Computed values

Crystal & Symmetry & Case & Functional & Remark & Result \\
\hline
V7CrC4O4 & Cm & - & SevenNet-l3i5 (machine-learned potential) & - & alloy formation enthalpy from the P63/mmc parent compounds V$_{2}$CO and Cr$_{2}$CO -15.36 meV atom⁻¹ \\
ZrTi$_{3}$CrC$_{5}$ & R3m & neutral C vacancy (VC) (site 5 of 5), 40-atom supercell & r²SCAN & - & mean outward displacement of first-shell atoms from the defect site 0.103 Å; largest displacement magnitude among host-lattice atoms 0.112 Å \\
GdAgSi & P$\bar{6}$2m & (10$\bar{1}$0) surface, film 18.1 angstroms in thickness & HSEsol & - & theoretical band gap E$_{g}$ 0.00 eV \\
V6IrAl & Pm-3 & - & mBEEF & - & density of states within about 0.4 eV of the Fermi energy 0.873 states/eV per atom \\
lutetium pyrosilicate & P4$_{1}$2$_{1}$2 & neutral Si vacancy (VSi), 44-site supercell, all Δμ = 0 relative to the elemental phases & MS1 & doubtful: the cell isn't fully relaxed & defect formation enthalpy ΔH$_{f}$ 12.48 eV \\
BeHg$_{6}$Te$_{7}$ & R3 & neutral Be self-interstitial (Be$_{i}$), 28-site supercell, all Δμ = 0 relative to the elemental phases & HSE06 & doubtful: it includes the strain energy of another functional's geometry & defect formation enthalpy ΔH$_{f}$ 1.49 eV \\
CdZn$_{3}$S$_{3}$Te & P3m1 & Cu-on-Cd substitution (CuCd) (next to 1 S and 3 Te), 1-in-6 replacement & PET-MAD-S 1.6 (machine-learned potential) & - & substitution energy 0.08 eV \\
Ru$_{3}$CuAl$_{2}$ & P$\bar{3}$m1 & (10$\bar{1}$0) surface, film 7.3 angstroms in thickness & HSE12s & - & theoretical band gap E$_{g}$ 0.00 eV \\
Hf$_{3}$S$_{4}$Se$_{2}$ & P31m & nanosheet, number of layers: 2 & LDA (VWN) & - & theoretical band gap E$_{g}$ 0.79 eV \\
Ti2AlC MAX phase & P63/mmc & F substituting for C, 1 in 8 & HSE06 & - & density of states within about 0.4 eV of the Fermi energy 0.337 states/eV per atom \\
Ga$_{4}$Al$_{2}$N$_{5}$P & Cm & C-on-P substitution (CP), 1-in-6 replacement & HSE12s & doubtful: the cells may be in different spin or electronic states, so their differences needn't come from the stated change & theoretical widest band gap in the vicinity of the Fermi level 0.479 eV \\
HfNbNiGe2 & C2/m & W substituting for Hf, 1 in 6 & GGA-PBEsol & doubtful: the average over energy may be far from the value at the Fermi level itself, and can even change the other way & density of states within about 0.4 eV of the Fermi energy 0.490 states/eV per atom \\
VW8Mo4 & R-3m & (10-11) surface, 3.8 Å film & r²SCAN & - & surface energy γ 3.58 J/m2 \\
HfSn$_{3}$S$_{5}$Se$_{3}$ & Pm & nanosheet, number of layers: 2 & r2SCAN+D3(BJ) & doubtful & VBM depth below vacuum 6.31 eV \\
Mg4ScRh5 & P4/mmm & - & HSE06 & doubtful: it includes the strain energy of another functional's geometry & formation energy -0.77 eV/atom \\
Cd$_{3}$Zn$_{3}$Se$_{5}$Te & P3m1 & - & LAK & - & theoretical widest band gap in the vicinity of the Fermi level 1.236 eV; theoretical electronic gap between occupied and empty levels 1.236 eV \\